Computed values

PBEsol run on Co₂₀Si₈₀ in amorphous form, melt-quench amorphous model, starting magnetic order ferromagnetic (remark: not fully relaxed; a learned potential made the glass) finished: shortest distance from Co to the nearest Co = 2.46 Å, shortest distance from Co to the nearest Si = 2.17 Å, shortest distance from Si to the nearest Si = 2.27 Å